Simulation summary

At the PBEsol+DMFT level, molybdenum diarsenide (space group #36) (-2% isotropic strain within the (001) plane) shows a long-time d-shell moment in the paramagnet (maximum over sites) of 0.078 Bohr magnetons, a highest instantaneous on-site magnetic moment of the d electrons of 1.724 Bohr magnetons and a quasiparticle mass renormalisation of 1.107.
At the PBEsol+DMFT level, NiBiNO (space group #129) (P = 12 GPa) shows a long-time d-shell moment in the paramagnet (maximum over sites) of 0.051 Bohr magnetons, a highest instantaneous on-site magnetic moment of the d electrons of 1.079 Bohr magnetons and a quasiparticle mass renormalisation of 1.184.
According to PBEsol+DMFT, Mn3Pt2Fe3 (space group #166) (remark: not the ground state) has a long-time d-shell moment in the paramagnet (maximum over sites) of 3.322 Bohr magnetons and a highest instantaneous on-site magnetic moment of the d electrons of 3.533 Bohr magnetons.
According to PBEsol+DMFT, Cu3NiTe4 (space group #215) has a long-time d-shell moment in the paramagnet (maximum over sites) of 0.160 Bohr magnetons, a highest instantaneous on-site magnetic moment of the d electrons of 1.040 Bohr magnetons and a quasiparticle mass renormalisation of 1.197.